[transition-state theory on r2SCAN+rVV10] amorphous Si3N4 film surface with NH2 and NH site densities of 4.3 and 4.3 nm⁻², respectively, reaction N-H* + BCl3 → N-BCl2* + HCl, surface cell area 1.16 nm², p = 10 Pa (remark: this method missed its lab check on sticking probabilities; includes a surface proton's move; its edge-sharing tetrahedra may be unusually reactive; one patch of a glass that a learned potential made; the slab has a lower form): activation energy for reaction out of the adsorbed state from the Arrhenius equation at 250 °C = 0.45 eV, lg(A/s⁻¹) for the forward reaction of the adsorbed reactant, T = 250 °C = 12.0, log10 of the surface reaction rate constant relative to the adsorbed state, k in s⁻¹, T = 250 °C = 7.7
[transition-state theory on r2SCAN+rVV10] bare Ru(0001) surface, reaction RuCp2 → C10H9Ru* + H* (by C-H scission; RuCp2 = bis(cyclopentadienyl)ruthenium) at a full inhibitor layer of aniline (bound by aniline → C6H6N* + ½ H2; 1.9 per nm²), surface cell area 1.57 nm², p = 10 Pa (remark: not checked against measurements; with estimated vibrations): activation energy for reaction out of the adsorbed state from the Arrhenius equation at 250 °C = 0.18 eV, lg(A/s⁻¹) for the forward reaction of the adsorbed reactant, T = 250 °C = 12.1, log10 of the surface reaction rate constant relative to the adsorbed state, k in s⁻¹, T = 250 °C = 10.3, log10(k_rev/s⁻¹) at 250 °C = 5.3, decadic logarithm of the reaction probability per incident molecule at 250 °C = 0.0
[transition-state theory on optB88-vdW//r2SCAN+rVV10] amorphous HfO2 with 6.7 × 10¹⁴ F atoms/cm², reaction F* + SiMe3(NMe2) → NMe2* + SiMe3F (SiMe3(NMe2) = (dimethylamino)trimethylsilane), surface cell area 1.19 nm², p = 10 Pa (remark: r2SCAN+rVV10 missed its lab check on sticking probabilities; one patch of a glass that a learned potential made; the slab has a lower form): activation energy for reaction out of the adsorbed state from the Arrhenius equation at 250 °C = 1.55 eV, log10 of the surface reaction rate constant relative to the adsorbed state, k in s⁻¹, T = 250 °C = -2.0, log10(k_rev/s⁻¹) at 250 °C = 5.8, decadic logarithm of the reaction probability per incident molecule at 250 °C = -7.7
[transition-state theory on optB88-vdW//r2SCAN+rVV10] OH-terminated amorphous SiO2 (4.1 OH nm⁻²), reaction O-H* + HfCp(NMe2)3 → O-Hf(C5H5)(NMe2)2* + HNMe2 (HfCp(NMe2)3 = (cyclopentadienyl)tris(dimethylamido)hafnium) at a full inhibitor layer of (dimethylamino)trimethylsilane (bound by SiMe3(NMe2) + H* → SiC3H9* + C2H7N; 2.8 per nm²), surface cell area 1.45 nm², p = 10 Pa (remark: not checked against measurements; from a constrained structure, not a true saddle; one patch of a glass that a learned potential made; the slab has a lower form; with estimated vibrations): activation energy for reaction out of the adsorbed state from the Arrhenius equation at 250 °C = 2.36 eV, log10 of the surface reaction rate constant relative to the adsorbed state, k in s⁻¹, T = 250 °C = -12.5, decadic logarithm of the reaction probability per incident molecule at 250 °C = -23.7
[transition-state theory on optB88-vdW//r2SCAN+rVV10] bare Mo(110) surface, reaction Si(OH)(OtBu)3 → C12H27O4Si* + H* (by O-H scission; Si(OH)(OtBu)3 = tris(tert-butoxy)(hydroxy)silane), surface cell area 1.12 nm², p = 10 Pa (remark: r2SCAN+rVV10 missed its lab check on sticking probabilities; crowded by its periodic images; the adsorbed molecule has a nearly broken bond; with estimated vibrations): activation energy for reaction out of the adsorbed state from the Arrhenius equation at 250 °C = 0.13 eV, log10 of the surface reaction rate constant relative to the adsorbed state, k in s⁻¹, T = 250 °C = 11.7
[transition-state theory on rev-vdW-DF2//r2SCAN+rVV10] clean TiN(100), reaction [C6H3N3]H* + RuO4 → [C6H3N3]ORuO2(OH)* at a full inhibitor layer of benzotriazole (bound by benzotriazole → C6H4N3* + ½ H2; 5.0 per nm²), surface cell area 1.78 nm², p = 10 Pa (remark: not checked against measurements; from a constrained structure, not a true saddle; the adsorbed precursor is ionized, so this holds only at about one per cell; the true top may be higher; with estimated vibrations): activation energy for reaction out of the adsorbed state from the Arrhenius equation at 250 °C = 0.65 eV, log10 of the surface reaction rate constant relative to the adsorbed state, k in s⁻¹, T = 250 °C = 4.5
[transition-state theory on optB88-vdW//r2SCAN+rVV10] bare Cu(111), reaction [C6H6N]* + HfCp2Cl2 → Cl* + [C6H6N]Hf(C5H5)2Cl (HfCp2Cl2 = dichlorobis(cyclopentadienyl)hafnium) at a full inhibitor layer of aniline (bound by aniline → C6H6N* + ½ H2; 5.4 per nm²), less one molecule per cell,, 1.48 nm² cell, gas at 10 Pa (remark: not checked against measurements; a surface atom is drawn up, over an unknown barrier; an inhibitor lifts off the surface, over an unknown barrier; an unconfirmed saddle; with estimated vibrations): activation energy for reaction out of the adsorbed state from the Arrhenius equation at 250 °C = 2.20 eV, log10 of the surface reaction rate constant relative to the adsorbed state, k in s⁻¹, T = 250 °C = -8.6, log10(k_rev/s⁻¹) at 250 °C = 4.8, decadic logarithm of the reaction probability per incident molecule at 250 °C = -21.1
[transition-state theory on r2SCAN+rVV10] OH-terminated amorphous Al2O3 (7.2 OH nm⁻²), reaction [C6H6N]* + W(CO)6 → [C6H6N]W(CO)5* + CO at a full inhibitor layer of aniline (bound by aniline + OH* → C6H6N* + H2O; 4.5 per nm²), surface cell area 1.11 nm², p = 10 Pa (remark: not checked against measurements; a structure isn't fully relaxed; from a constrained structure, not a true saddle; one patch of a glass that a learned potential made; the slab has a lower form; with estimated vibrations): activation energy for reaction out of the adsorbed state from the Arrhenius equation at 250 °C = 4.82 eV, lg(A/s⁻¹) for the forward reaction of the adsorbed reactant, T = 250 °C = 12.1, log10 of the surface reaction rate constant relative to the adsorbed state, k in s⁻¹, T = 250 °C = -34.3, decadic logarithm of the reaction probability per incident molecule at 250 °C = -48.6
[transition-state theory on rev-vdW-DF2//r2SCAN+rVV10] bare W(110) surface, reaction Hf(OtBu)4 → C16H35HfO4* + H* (by C-H scission; Hf(OtBu)4 = tetrakis(tert-butoxo)hafnium) at a full inhibitor layer of butanethiol (bound by BuSH → C4H9* + S* + ½ H2; 2.7 per nm²), less one molecule per cell,, surface cell area 1.48 nm², p = 10 Pa (remark: not checked against measurements; with estimated vibrations): activation energy for reaction out of the adsorbed state from the Arrhenius equation at 250 °C = 0.55 eV, log10 of the surface reaction rate constant relative to the adsorbed state, k in s⁻¹, T = 250 °C = 4.5, log10(k_rev/s⁻¹) at 250 °C = 4.0, decadic logarithm of the reaction probability per incident molecule at 250 °C = -7.5
[transition-state theory on r2SCAN+rVV10] H/Si(100)-(2×1) at one H per dimer atom, reaction Si-H* + RuCp2 → Si-Ru(C5H5)* + CpH (RuCp2 = bis(cyclopentadienyl)ruthenium), surface cell area 1.18 nm², p = 10 Pa (remark: this method missed its lab check on sticking probabilities): activation energy for reaction out of the adsorbed state from the Arrhenius equation at 250 °C = 1.80 eV, lg(A/s⁻¹) for the forward reaction of the adsorbed reactant, T = 250 °C = 12.9, log10 of the surface reaction rate constant relative to the adsorbed state, k in s⁻¹, T = 250 °C = -4.4, log10(k_rev/s⁻¹) at 250 °C = 12.3, decadic logarithm of the reaction probability per incident molecule at 250 °C = -16.5